Simulation summary

cubic Hf6Zr2N (Fm-3m), (111) facet, 5.1 Å thin film | r2SCAN+SOC | density of states N(E) averaged over approximately EF ± 0.2 eV: 1.368 states/eV per atom